formula  system  method  remark  result
initially clean InP(110) after adsorption of 5.4 H atoms per nm²  1.47 nm² cell  r2SCAN+rVV10  from a provisional projection  average ICOHP of the H-P bonds for added H coordinated to 1 P -6.39 eV; mean ICOBI per H–P bond, added H with 1 P neighbours 0.96
Ru on W's site in free-standing monolayer 2H-WS2  -  rev-vdW-DF2  a lower bound, as the guest's own compounds aren't counted; not checked against measurements  neutral defect formation energy under W-rich conditions, with μ_Ru referenced to hcp Ru 2.85 eV; neutral defect formation energy under S-rich conditions, with μ_Ru referenced to hcp Ru 0.36 eV